CdAl4As2P2S (space group Pm); r2SCAN0 (remark: doubtful: it includes the strain energy of another functional's geometry); mixing enthalpy with respect to R3m CdAl4P4S and R3m CdAl4As4S: 4.277 meV/atom
CdAl4AsP3S (space group Pm); r2SCAN0 (remark: doubtful: it includes the strain energy of another functional's geometry); mixing enthalpy with respect to R3m CdAl4P4S and R3m CdAl4As4S: 1.956 meV/atom